First-principles data

With PBE, we obtain for manganese aluminum boride MAB phase a maximum distance from Al to its first-shell neighbors of 2.281 Å. With PBEsol, we obtain for the Co-Al compound CoAl7 (space group Pmmm) a maximum distance from Al to its first-shell neighbors of 2.969 Å.